formula & symmetry & method & mass density [g/cc] & mean distance to the closest neighbouring atom [Å] & unit-cell edge length a [Å] & length of lattice vector c [Å] & mean bond length at the Sn site for 9-fold coordination [Å] & mean bond length at the Bi site for 9-fold coordination [Å] \\
\hline
Bi3SnSc8 & No. 107 & r²SCAN & 6.279 & 3.009 & 6.067 & 15.88 & 3.056 & 3.085 \\